DFT results

formula & symmetry & system & method & remark & ²⁷Al C$_{Q}$ [MHz] & EFG asymmetry parameter η \\
\hline
wurtzite AlN & P6$_{3}$mc & ($\mathrm{Si_{Al}}$–$\mathrm{N_{i}}$) defect complex, charge +1, spin 1/2, about Cs symmetry, nucleus: Al with 4 N at 1.87 to 1.89 Å, 4.21 Å from the atom with the most spin, mean of 2 alike & DFT-HSE06 & the sign means little, as η is near 1 & 1.03 & 0.93 \\